formula, case, method, remark, result
Al₂O₃/Si(001) stack, O atom (bonded to 2 Al at 1.69 to 1.71 Å with an angle of 121°; 3.2 Å from the defect's centre; 2.4 Å into the amorphous Al2O3 from the interface) at a Si dangling bond (backed by two Si and one O) (charge 0; spin moment 1 μB; 0.6 Å into the Si from the interface) in a stack, PBEsol ΔSCF on HSE06 geometries, atoms' shifts narrowly missed their lab check; one small model of the interface, initial-state part of the O 1s shift (relative to the same atom without the defect) 0.04 eV; final-state (screening) part of the O 1s shift (relative to the same atom without the defect) -0.16 eV
atomic H adsorbed on Si-terminated tetragonal WSi2(112) precovered with 4.8 CH3 per nm², 1.24 nm² cell, RPBE//rev-vdW-DF2, the same calculation in rev-vdW-DF2 missed its lab check on clean surfaces, formation energy (against H2(g)) -0.21 eV; change in adsorption energy from the clean surface (positive if weaker) 0.31 eV